First-principles data

HSE predicts that the (11-20) face of hexagonal Al5 Ga1 in P-6m2 (film thickness 7.1 Å) (remark: doubtful: it includes the strain energy of another functional's geometry) has a surface energy of 0.94 J m-2.